First-principles data

Task: estimate the ωB97X-D3(BJ) result for gaseous AsH(OH) (name: hydrido(hydroxo)arsenic).
Answer: ZPE correction 0.563 eV

Q: What does DFT (r2SCAN) give for O-site As in monoclinic hafnium oxide [P2_1/c, no. 14] (Wyckoff 4e, neighbour shell 3 × Hf + 1 × O, d_avg = 2.19 Å)?
A: The closest arsenic–oxygen distance, charge state +1 is 2.01 Å, the arsenic displacement from the lattice site in the +1 charge state is 1.31 Å, the closest arsenic–hafnium distance, charge state -1 is 2.43 Å and the arsenic displacement from the lattice site in the -1 charge state is 0.93 Å.

Q: What does ωB97X-D3(BJ) give for gaseous RuH(PF3)3⁺ (singlet, cation of: hydridotris(trifluorophosphine)ruthenium)?
A: The Hirshfeld partial charge on ruthenium is 0.27 e, the Hirshfeld partial charge on hydrogen is -0.02 e and the Hirshfeld charge on each trifluorophosphine ligand is 0.25 e.

Task: estimate the ωB97X-D3(BJ) result for gaseous LaCl3(AsH3)⁻ (doublet, anion of: (arsine)trichlorolanthanum).
Answer: Hirshfeld spin population on the arsine ligand 0.16